PBEsol predicts that Mg2Zn2SiGeO8 (Imm2) has an electron effective mass m* of 0.29 m_e.